Computed values

When ordered Cd0.75Mg0.25Se0.75Te0.25 [P3m1, trigonal] (+1.5% [11-20] uniaxial strain) is calculated with DFT-PBEsol, the mean transverse normal strain is -0.548 %.
We ran DFT-PBE on ordered In0.25Ga0.25Al0.5N [P3m1, trigonal] (+1% [0001] uniaxial strain) and found that its mean transverse normal strain is -0.208 %.
We ran DFT-PBE on NbMoCo6 [P-6m2, hexagonal] (-1.5% [0001] uniaxial strain) and found that its mean transverse normal strain is 0.373 %.
We ran DFT-PBEsol on ordered Ga0.5In0.5P0.5Sb0.5 [R3m, rhombohedral] (+1.6% [0001] uniaxial strain) and found that its mean transverse normal strain is -0.315 %.
When boron nitride (BN) [P-6m2, hexagonal] (-1.5% [11-20] uniaxial strain) is calculated with rev-vdW-DF2, the mean transverse normal strain is 0.156 %.
When Pd3Ni3Mn2N2 [P4mm, tetragonal] (+0.8% [001] uniaxial strain) is calculated with DFT-PBE, the mean transverse normal strain is -0.237 %.
When sulvanite-type copper tantalum selenide (-1% [111] uniaxial strain) is calculated with DFT-PBE (remark: doubtful), the mean transverse normal strain is 0.412 %.
When SiC [P-6m2] (-2% uniaxial strain along [1-100]) is calculated with r2SCAN+rVV10, the mean transverse normal strain is 0.336 %.
When Fe2CoNi [P4/mmm, tetragonal] (+1% [001] uniaxial strain) is calculated with DFT (LDA), the mean transverse normal strain is -0.430 %.
When tetragonal barium tetrafluorostannate (+3% [110] uniaxial strain) is calculated with PBE+D3(BJ), the mean transverse normal strain is -1.224 %.
We ran DFT-PBEsol on LaYO3 [P3m1] (-2% uniaxial strain along [0001]) and found that its mean transverse normal strain is 0.538 %.
We ran DFT (LDA) on ordered W0.75Mo0.25O3 [I4mm, tetragonal] (+2% [110] uniaxial strain) and found that its mean transverse normal strain is -0.709 %.
We ran DFT-PBEsol on Y2PCl3 [P4/mmm, tetragonal] (+1% [110] uniaxial strain) and found that its mean transverse normal strain is -0.226 %.
We ran DFT-PBEsol on ordered Zr0.5Ti0.5O2 [I-4m2, tetragonal] (-1.2% [110] uniaxial strain) and found that its mean transverse normal strain is 0.505 %.
We ran PBE+D3(BJ) on V2WMoS8 [P-6m2] (+2% uniaxial strain along [1-100]) and found that its mean transverse normal strain is -0.349 %.
We ran DFT-PBE on SrCaAl2O6 [P4/mmm] (+0.75% uniaxial strain along [001]) and found that its mean transverse normal strain is -0.192 %.
We ran DFT-PBE on InGaS3 [R-3, rhombohedral] (-0.75% [0001] uniaxial strain) and found that its mean transverse normal strain is 0.179 %.
When SrPbSn2O6 [I-42m, tetragonal] (-0.5% [110] uniaxial strain) is calculated with DFT-PBE, the mean transverse normal strain is 0.130 %.
When Ga4N2PAs [P3m1, trigonal] (+2.25% [0001] uniaxial strain) is calculated with DFT-PBE, the mean transverse normal strain is -0.504 %.
We ran DFT-r2SCAN on TiVO4 [Pnc2, orthorhombic] (-2% [001] uniaxial strain) (remark: doubtful: the run may have ended in a false, metastable or unconverged electronic or spin state) and found that its mean transverse normal strain is 0.865 %.
When ordered InP0.125As0.875 [R3, rhombohedral] (+0.75% [1-100] uniaxial strain) is calculated with DFT-PBE, the mean transverse normal strain is -0.213 %.
When ZrTi4Nb3N8 [R3m, rhombohedral] (+3% [0001] uniaxial strain) is calculated with DFT (LDA), the mean transverse normal strain is -0.948 %.
We ran rev-vdW-DF2 on GeSb2SeTe3 [R3m, rhombohedral] (-0.75% [11-20] uniaxial strain) and found that its mean transverse normal strain is 0.255 %.
We ran DFT-PBEsol on ZnGeN2 [R3m] (-2% uniaxial strain along [0001]) and found that its mean transverse normal strain is 0.442 %.
We ran DFT-PBEsol on TiNbAlC [P-6m2] (+3% uniaxial strain along [0001]) and found that its mean transverse normal strain is -0.596 %.
When ordered In0.2Ga0.8As [R3m, rhombohedral] (-0.8% [1-100] uniaxial strain) is calculated with DFT-PBE, the mean transverse normal strain is 0.189 %.
When ordered Sn0.375Si0.125Ge0.5 [P3m1, trigonal] (+3% [0001] uniaxial strain) is calculated with DFT-PBE, the mean transverse normal strain is -0.571 %.
We ran DFT-PBEsol on CdInAlO4 [R3m] (-2% uniaxial strain along [11-20]) and found that its mean transverse normal strain is 0.661 %.
We ran DFT-PBEsol on WMoN [I4_1md, tetragonal] (-2% [110] uniaxial strain) and found that its mean transverse normal strain is 0.694 %.
We ran DFT-PBEsol on hexagonal niobium diboride (-2% [0001] uniaxial strain) and found that its mean transverse normal strain is 0.564 %.
We ran DFT-PBEsol on TaNb2C3 [R32] (+1.5% uniaxial strain along [0001]) and found that its mean transverse normal strain is -0.288 %.
We ran DFT-PBEsol on ordered Hf0.4Zr0.6C [R-3m, rhombohedral] (-0.5% [1-100] uniaxial strain) and found that its mean transverse normal strain is 0.106 %.